Simulation summary

oxygen vacancy near the a-Al$_{2}$O$_{3}$/a-SiO$_{2}$ interface, 2.6 angstroms inside the Al$_{2}$O$_{3}$ (amorphous) from interface 1
functional: HSE
remark: one site in one model; shallow levels aren't counted; a nearby site is lower; a lower state of another sort isn't counted; a lower structure may be missing
stable charge state q at E$_{F}$ = E$_{V}$ (amorphous Al$_{2}$O$_{3}$): 2 e
stable charge state at the CBM of amorphous Al$_{2}$O$_{3}$: 0.00 e